trigonal sodium lithium zinc telluride NaLiZnTe<sub>2</sub> (space group No. 156) by optB88-vdW+U → calculated energy band gap 0.97 eV
rhombohedral B<sub>5</sub>AlN<sub>4</sub>As<sub>2</sub> (space group No. 146), cell parameters taken from B<sub>5</sub>AlN<sub>4</sub>P<sub>2</sub> by r²SCAN → onset energy of strong light absorption (abs. coeff. 10/μm) 3.374 eV, reflectivity at 589 nm 22.74 %, refractive index at 589 nm 2.823, extinction coefficient at 589 nm 0.000, refractive index at 193 nm 2.842, extinction coefficient at 193 nm 1.361
monoclinic lead magnesium zinc sulfide Pb<sub>2</sub>MgZn<sub>3</sub>S<sub>6</sub> (space group No. 6) by PET-OMat-S (machine-learned potential) (remark: without LO-TO splitting) → highest optical phonon frequency at Γ 350 1/cm
NbRuGe (space group P-6m2) by WC → bulk modulus B<sub>0</sub> 224 GPa